Simulation summary

* tetragonal NiSn2 in I4/mcm, #140: r2SCAN+rVV10 density of states within about 0.2 eV of the Fermi energy 0.426 states/eV per atom
* PbGe9 in I-4m2: PBEsol lowest zone-center optical phonon frequency (negative if imaginary) 31.97 cm⁻¹